AlGa3Cu4La2 (P-4m2, tetragonal)
functional: r2SCAN meta-GGA
elastic constant (C11): 166 GPa
elastic constant (C12): 37.9 GPa
elastic constant (C13): 75.3 GPa
elastic constant (C33): 125 GPa
elastic constant (C44): 44.7 GPa
elastic constant (C66): 30.3 GPa